Simulation summary

| Formula | Symmetry | System | Method | Energy of formation [eV per atom] |
|---|---|---|---|---|
| trigonal Pb2AgCuNd2 | P3m1 | - | PBEsol | -0.45 |
| hexagonal Er8Li2H8S9 | P63/mmc | - | r2SCAN | -1.75 |
| YTcSi | P4/nmm | no spin | r2SCAN | -0.61 |
| hexagonal MoMgB4 | P6/mmm | - | r2SCAN | -0.32 |
| rhombohedral AlInS3 | R3m | - | HSE06 | -0.91 |
| tetragonal Al4PtGd2Si2 | I4/mmm | - | r2SCAN | -0.78 |
| IrB3S3 | Cmc21 | - | r2SCAN | -0.38 |
| orthorhombic Al6Sm2H | Amm2 | - | r2SCAN | -0.42 |